First-principles data

| compound | symmetry | case | functional | remark | result | experiment |
|---|---|---|---|---|---|---|
| NiCu | Pm-3m | - | revPBE | doubtful | D(E) averaged from about 0.2 eV below to about 0.2 eV above E<sub>F</sub> 1.207 states/eV per atom; electron spin polarization in an energy window around E<sub>F</sub> -56.01 % | - |
| BaPd<sub>2</sub>CSe | P4mm | +1% isotropic strain within the (100) plane | DFT-LDA | - | theoretical band gap 0.00 eV | - |
| BaMg2Sb2 | P-3m1 | - | MACE-MPA-0 (machine-learned potential) | - | bulk elastic modulus 39 GPa | - |
| MoReSe<sub>4</sub> | P-6m2 | - | PBE+D3(BJ) | - | enthalpy of formation -0.38 eV per atom | - |
| SiO<sub>2</sub> | C2 | +1% isotropic strain within the (001) plane | Tersoff (force field) | - | E(ε) − E(0) 1.274 meV/atom; half-trace of the in-plane stress tensor (compression negative) 1.097 GPa | - |
| delta′-NbN | P6<sub>3</sub>/mmc | - | PET-MAD-S 1.6 (machine-learned potential) | - | energy difference ΔE vs. the rock salt (B1) structure -205.7 meV/atom | - |
| Fe | Im-3m | -1.6% isotropic strain within the (001) plane | DFT-LDA | - | D(E) averaged from about 0.2 eV below to about 0.2 eV above E<sub>F</sub> 1.061 states/eV per atom; average Fermi velocity 4.202 10⁵ m/s; electron spin polarization in an energy window around E<sub>F</sub> 28.27 %; highest spin moment of any atom 1.922 μB; E(ε) − E(0) 5.639 meV/atom; half-trace of the in-plane stress tensor (compression negative) -5.305 GPa | unstrained Fe (Im-3m): ordered moment = 2.18 μB (for Fe, spin moment, 3d plus 4s, neutron diffraction) |
| GeSb2S4 | R3m | on the lattice of GeSb2Se4 | r²SCAN+rVV10 | - | theoretical band gap 0.00 eV | - |
| CuAu2TeS3I | Cm | - | WC | doubtful: it includes the strain energy of another functional's geometry | enthalpy of formation 0.04 eV per atom | - |
| Ti<sub>2</sub>Si<sub>3</sub>C<sub>5</sub> | P3m1 | uniaxial [0001] strain of +1%, laterally clamped | HSE06 hybrid DFT | - | theoretical smallest direct gap 2.061 eV | - |
| ordered InP<sub>0.6</sub>As<sub>0.4</sub> | R3m | - | DFT (PBE) | without LO-TO splitting | highest phonon wavenumber at q = 0 (without LO–TO splitting) 310 cm-1 | - |
| VSnS<sub>4</sub> | Cmmm | 1 GPa | DFT (PBEsol) | - | V/N 20.0 A^3/atom | - |
| ordered W<sub>0.5</sub>Mo<sub>0.5</sub>O<sub>3</sub> | - | sheet | DFT-LDA | - | theoretical smallest direct gap 2.082 eV | - |
| Ti3MoSi4 | Pmmm | -1.5% biaxial strain in the (010) plane | r2SCAN meta-GGA | - | D(E) averaged from about 0.2 eV below to about 0.2 eV above E<sub>F</sub> 0.538 states/eV per atom; half-trace of the in-plane stress tensor (compression negative) -4.887 GPa | - |
| vacancy-ordered double perovskite Rb<sub>2</sub>SnBr<sub>6</sub> | Fm-3m | -1.5% isotropic strain within the (001) plane | r2SCAN meta-GGA | - | E(ε) − E(0) 1.118 meV/atom; half-trace of the in-plane stress tensor (compression negative) -0.335 GPa | - |
| cubic BaTiO<sub>3</sub> | - | - | r2SCAN meta-GGA | - | theoretical band gap 2.07 eV | band gap = 3.41 eV (thermal gap from high-temperature equilibrium conductivity (above 600 C), conductivity minimum vs PO2) |
| Ni<sub>6</sub>GeSi<sub>5</sub> | Pmm2 | -3.6% isotropic strain within the (001) plane | GFN1-xTB (tight binding) | doubtful: it relaxed to a cell whose proportions differ from the given one's by over 8% | E(ε) − E(0) 13.66 meV/atom; half-trace of the in-plane stress tensor (compression negative) -5.026 GPa | - |
| ordered Mg<sub>2</sub>Ge<sub>0.5</sub>Si<sub>0.5</sub>O<sub>4</sub> | C2/m | - | MACE-MPA-0 (machine-learned potential) | - | V/N 10.4 A^3/atom | - |
| Hg5Se2Te3 | R3m | - | SevenNet-l3i5 (machine-learned potential) | - | V/N 34.5 A^3/atom | - |
| RuRhBr<sub>6</sub> | P-31m | - | DFT-LDA | doubtful: it includes the strain energy of another functional's geometry | enthalpy of formation -0.69 eV per atom | - |
| CoPdSi<sub>2</sub> | P4/mmm | - | PET-OMat-S (machine-learned potential) | - | enthalpy of formation -0.29 eV per atom | - |
| Cs<sub>2</sub>PbF<sub>6</sub> | Fm-3m | keeping the Cs<sub>2</sub>GeF<sub>6</sub> lattice | DFT (PBE) | - | isotropic Poisson ratio (VRH) 0.370; polycrystalline longitudinal elastic wave velocity v<sub>l</sub> 2.280 km/s; transverse elastic wave velocity in the polycrystal 1.036 km/s; Debye temperature derived from elastic moduli 125.2 K | - |
| In<sub>2</sub>LiGe | F-43m | - | PET-OMAD-S (machine-learned potential) | - | V/N 21.4 A^3/atom | - |
| ordered In<sub>0.5</sub>Al<sub>0.5</sub>As<sub>0.5</sub>Sb<sub>0.5</sub> | P3m1 | uniaxial [11-20] strain of +1%, laterally clamped | DFT (PBEsol) | without LO-TO splitting | highest phonon wavenumber at q = 0 (without LO–TO splitting) 289 cm-1 | - |